decomposition of adsorbed N(CH3)2 to adsorbed CH3NCH2 and adsorbed H on silicon-terminated HfSi(210) (indexed with b < c < a) / rev-vdW-DF2 / C-H distance in the transition state (breaking bond): 1.74 Å / magnitude of the transition state's imaginary frequency (rigid slab): 625 cm-1 / net Bader charge on the adsorbate in the transition state: -0.72 e / zero-point correction to the forward barrier: -0.17 eV
InF3 (01-12), reaction In* + 3 F* + 3 HCOOH(g) → In vacancy + In(HCOO)3(g) + 3 HF(g) at a top In atom (originally bonded to 6 F), surface unit cell of 1.17 nm² / rev-vdW-DF2//r2SCAN+rVV10 (remark: r2SCAN+rVV10 missed its lab check on which materials etch) / overall reaction energy per atom removed: 3.01 eV
α-Al2O3 [R-3c], C on O's site, charge 0, spin 1, about C2 symmetry, nucleus: O with 4 Al at 1.86 to 1.98 Å, 2.74 Å from the atom with the most spin, mean of 2 alike / DFT-HSE06 / principal ¹⁷O hyperfine value (smallest in size): -8.78 MHz / principal ¹⁷O hyperfine value (middle in size): -8.91 MHz / principal ¹⁷O hyperfine value (largest in size): -18.4 MHz / core-polarization part of the isotropic ¹⁷O hyperfine coupling: 2.23 MHz
gas-phase ion-pair formation e⁻ + RuCpEt(CO) → RuCpEt⁻ + CO⁺ + e⁻ / ωB97M-V//ωB97X-D3(BJ) (remark: not checked against measurements) / thermochemical threshold energy at 0 K: 15.85 eV
amorphous InGaZnO4 cooled from the melt at 3 K/ps, O atom (bonded to 3 In and 1 Ga; 3.90 Å from the defect) at interstitial H (charge -1; as a hydroxyl; nearest metals Ga at 2.4 Å, In at 2.5 Å, In at 2.8 Å, In at 3.2 Å and Zn at 3.3 Å) / DFT-r2SCAN (remark: not checked against measurements; a learned potential made the glass; it may ionize in a larger cell; metals trap two of the electrons, and in HSE06 such forms are almost never as stable as charge +1; includes a lasting rearrangement of the glass; without the cell's charged background, about 0.2 eV higher per unit of positive charge; with the core hole its sign may differ) / initial-state O 1s binding-energy shift (relative to its element's mean in the defect-free film): -0.30 eV / initial-state O 1s binding-energy shift (relative to the same atom without the defect): -0.05 eV
dissociation of GaFBr2 into GaBr2 and F in the gas phase / B2GP-PLYP-D3(BJ)//ωB97X-D3(BJ) (remark: not checked against measurements) / bond dissociation energy at 0 K: 5.10 eV
monoclinic HfO2 [P21/c], S on O's site next to interstitial H, charge -1, at a 3-fold site of O, C1 symmetry, local vibrational mode: the highest of 3 / PBEsol at r2SCAN's lattice / harmonic wavenumber: 1580 cm-1
Al3Sc (scandium trialuminide) [Pm-3m], tungsten diffusion via vacancies, replacing aluminum, with an aluminum-site vacancy as its partner / DFT-r2SCAN (remark: not checked against measurements) / solute-vacancy binding energy (positive if they attract): 0.14 eV
aqueous conversion of [MoO2(C3H3O4)(OH)(H2O)] (distorted octahedral, singlet, ligand bound by 2 carboxyl O, protonated at carboxyl O) to [MoO2(C3H3O4)(OH)(H2O)] (octahedral, singlet, ligand bound by 2 carboxyl O, protonated at carboxyl O), ligand, in any protonation state: malonate / r2SCAN-D4/SMD//B3LYP-D4 with no outer waters (remark: not checked against measurements) / standard Gibbs energy change at 25 °C: -1.5 kJ/mol
solution-phase reaction S(O)2(OH)(OOH) + GeH2(GeH3)2 → H2SO4 + GeH2(GeH3)(OGeH3) (solvent: water), 1 M in pure H2O, no dissociation, no explicit solvent waters / DLPNO-CCSD(T)/CBS//B3LYP-D4 plus ωB97M-V/SMD solvation (remark: checked against only a few measurements) / Gibbs energy of reaction at 25 °C: -367.3 kJ/mol
NiSi (nickel monosilicide) [Pmmn], with lattice parameters ordered a < b / LAK (remark: not checked against measurements) / product ρλ of resistivity and mean free path (constant mean free path, along a): 14.9 ×10⁻¹⁶ Ω m² / product ρλ of resistivity and mean free path (constant mean free path, along b): 16.6 ×10⁻¹⁶ Ω m² / product ρλ of resistivity and mean free path (constant mean free path, along c): 11.4 ×10⁻¹⁶ Ω m² / product ρλ of resistivity and mean free path (constant mean free path, averaged over directions): 13.9 ×10⁻¹⁶ Ω m²
In-Ga-Zn oxide (amorphous, 5:1:6 metal atomic ratio), O atom (bonded to 1 In, 1 Ga and 2 Zn; 3.54 Å from the defect) at an O vacancy holding one H (charge -1; as H on metal; the missing O was bonded to 2 In and 2 Zn; nearest metals Zn at 1.9 Å, In at 2.1 Å, In at 2.1 Å, Zn at 2.5 Å and In at 3.2 Å) / LAK on r2SCAN geometries (remark: such values missed their lab check; a learned potential made the glass; it may ionize in a larger cell; metals trap two of the electrons, and in HSE06 such forms are almost never as stable as charge +1) / quadrupole coupling C_Q of ¹⁷O: 2.28 MHz
hydroxylated m-ZrO2(-111) surface (4.5 bridging OH/nm²), reaction O-H* + MoO2Cl2 → O-MoO2Cl* + HCl at a full inhibitor layer of butanethiol (bound by BuSH + OH* → C4H9S* + H2O; 3.0 per nm²), less one molecule per cell,, 1.33 nm² surface unit cell / ωB97M-V//r2SCAN+rVV10 (remark: not checked against measurements; from a constrained structure, not a true saddle; the products lie above the transition state) / transition-state energy (relative to the separated reactants): -0.84 eV / shift of the transition-state energy by the inhibitor (inhibited less uninhibited surface, each at its best site): 1.31 eV
Bi-doped Al Σ5 (210)[001] symmetric tilt grain boundary (fcc), area per solute atom of 0.89 nm² / DFT-r2SCAN (remark: only its sign was checked against measurements) / Rice-Wang change in the work of separation per solute atom (negative if embrittling) (solute left where the cleavage finds it): -1.24 eV / change in the work of separation per area (solute left where the cleavage finds it): -0.22 J/m²
TiAl3 [I4/mmm], N trapped at a vacancy of Al, the lowest of the inequivalent Al sites / PBEsol on rescaled r2SCAN geometries (remark: not checked against measurements) / log10 of the vacancies per host atom needed to trap half of the N (100 °C): -13.6 / log10 of the vacancies per host atom needed to trap half of the N (400 °C): -7.9 / log10 of the vacancies per host atom needed to trap half of the N (800 °C): -5.3
gas-phase ion-pair formation e⁻ + MoCl4(NEt2) → MoCl4⁻ + NEt2⁺ (rearranged) + e⁻ / ωB97M-V//ωB97X-D3(BJ) (remark: not checked against measurements; far from the other functionals) / thermochemical threshold energy at 0 K: 3.92 eV